According to PET-OMat-S (machine-learned potential), ScInAl2N4 [Pm] (under uniaxial strain of +3.6% in the [010] direction, other dimensions fixed) has an energy relative to the unstrained cell of 13.02 meV/atom and a uniaxial stress, positive in tension of 8.772 GPa.
At the PBE+D3(BJ) level, Sn3S5Se [Cm] ([100], [010] shear strain component = +2.25%) shows an energy relative to the unstrained cell of 0.715 meV/atom and a shear stress of 0.445 GPa.
According to PBE, PbCdTe2 [R-3m] ((0001)-plane biaxial strain: -0.5%) has an energy relative to the unstrained cell of 0.372 meV/atom and a mean in-plane stress, positive in tension of -0.319 GPa.
According to PET-OMat-S (machine-learned potential), Pb2CdAs2 [Cmc21] ([100], [001] shear strain component = +4.5%) has an energy relative to the unstrained cell of 2.495 meV/atom and a shear stress of 0.595 GPa.
At the SevenNet-0 (machine-learned potential) level, PdNi3Ag2Sn2 [Pm] (-0.75% biaxial strain in the (010) plane) shows an energy relative to the unstrained cell of 0.613 meV/atom and a mean in-plane stress, positive in tension of -0.845 GPa.
At the MACE-MPA-0 (machine-learned potential) level, palmierite-type Ba3Nb2O8 (+4.5% [1-100] uniaxial strain) shows an energy relative to the unstrained cell of 2.082 meV/atom and a uniaxial stress, positive in tension of 1.011 GPa.
At the PET-OMat-S (machine-learned potential) level, theta-alumina (under uniaxial strain of +1.6% in the [010] direction, other dimensions fixed) shows an energy relative to the unstrained cell of 2.998 meV/atom and a uniaxial stress, positive in tension of 6.093 GPa.
According to PBEsol, Ga3AsSb2 [Imm2] (+1% [010] uniaxial strain) has an energy relative to the unstrained cell of 0.702 meV/atom and a uniaxial stress, positive in tension of 0.866 GPa.
At the PET-MAD-S 1.6 (machine-learned potential) level, C15 YIr2 (under biaxial strain of +1% in the (001) plane, other dimensions fixed) shows an energy relative to the unstrained cell of 4.138 meV/atom and a mean in-plane stress, positive in tension of 3.623 GPa.
At the SCAN level, Ba2ZrTiO6 [Fm-3m] (+1% biaxial strain in the (001) plane) shows an energy relative to the unstrained cell of 2.821 meV/atom and a mean in-plane stress, positive in tension of 3.366 GPa.
According to PBE, Ti2Si3C5 [R3m] (under biaxial strain of +3% in the (0001) plane, other dimensions fixed) has an energy relative to the unstrained cell of 27.61 meV/atom and a mean in-plane stress, positive in tension of 12.05 GPa.
According to SevenNet-l3i5 (machine-learned potential), Fe4Co3Ni [Pmm2] ((010)-plane biaxial strain: -1%) has an energy relative to the unstrained cell of 2.433 meV/atom and a mean in-plane stress, positive in tension of -3.493 GPa.
At the MACE-MPA-0 (machine-learned potential) level, a two-dimensional crystal of WS2 (tungsten disulfide) (uniaxial strain of -0.75% in the sheet plane, transverse to the shortest primitive vector) shows an energy relative to the unstrained cell of 0.412 meV/atom and a uniaxial stress, positive in tension of -0.582 N/m.
At the r2SCAN level, CdZnSn2O6 [R3] (-1.5% uniaxial strain along [11-20], other dimensions held) (remark: doubtful) shows an energy relative to the unstrained cell of 2.774 meV/atom.
According to PET-MAD-S 1.6+D3(BJ) (machine-learned potential), 1T-HfS2 [P-3m1] (+0.8% biaxial strain in the (0001) plane) has an energy relative to the unstrained cell of 1.417 meV/atom and a mean in-plane stress, positive in tension of 1.248 GPa.
At the rev-vdW-DF2 level, W2SeTe3 [P3m1] (-3% uniaxial strain along [1-100]) shows an energy relative to the unstrained cell of 10.29 meV/atom and a uniaxial stress, positive in tension of -4.607 GPa.
According to PET-OMat-S (machine-learned potential), a two-dimensional crystal of ZrSeTe (uniaxial strain of -0.8% in the sheet plane, transverse to the shortest primitive vector) has an energy relative to the unstrained cell of 0.402 meV/atom and a uniaxial stress, positive in tension of -0.365 N/m.
According to PW91, KNaZn2F6 [Fm-3m] (+1.5% [001] uniaxial strain) has an energy relative to the unstrained cell of 1.193 meV/atom and a uniaxial stress, positive in tension of 1.759 GPa.
According to SevenNet-0 (machine-learned potential), NbAsP [Cm] (-0.75% uniaxial strain along [010]) has an energy relative to the unstrained cell of 0.229 meV/atom and a uniaxial stress, positive in tension of -0.533 GPa.
At the TPSS level, Ca3CTe [Pm-3m] (-2.25% uniaxial strain along [001]) shows an energy relative to the unstrained cell of 3.954 meV/atom and a uniaxial stress, positive in tension of -2.274 GPa.
At the EAM (force field) level, FePtNi2 [Pmmm] (-1.2% biaxial strain in the (001) plane) shows an energy relative to the unstrained cell of 3.268 meV/atom and a mean in-plane stress, positive in tension of -3.798 GPa.
According to r2SCAN, In2O3 (indium oxide) [R-3] ([0001], [11-20] shear strain component = +3.6%) has an energy relative to the unstrained cell of 2.774 meV/atom and a shear stress of 1.827 GPa.
At the MACE-MPA-0 (machine-learned potential) level, C54 titanium disilicide [Fddd] (under uniaxial strain of -1.5% in the [001] direction, other dimensions fixed) shows an energy relative to the unstrained cell of 3.786 meV/atom and a uniaxial stress, positive in tension of -5.885 GPa.
According to PET-OMAD-S (machine-learned potential), Al2PSb [P-4m2] (+2.4% shear strain between [110] and [001]) has an energy relative to the unstrained cell of 1.826 meV/atom and a shear stress of 1.002 GPa.